Simulation summary

KSbS2 (R-3m, no. 166); r2SCAN+rVV10; magnetic moment per atom: 0.00 μB per atom
rock-salt SnAs (Fm-3m); r2SCAN+rVV10; magnetic moment per atom: 0.00 μB per atom
D019 WIr3 (P63/mmc, no. 194); DFT-PBE; magnetic moment per atom: 0.00 μB per atom
BeAlB (F-43m); DFT-r2SCAN; magnetic moment per atom: 0.00 μB per atom